Computed values

- GaAlSb2 in P3m1: SCAN calculated E_gap 0.25 eV
- Al2PAs in P3m1, (0001)-plane biaxial strain: +2%: PBE lowest zone-center optical phonon frequency (negative if imaginary) 89.03 1/cm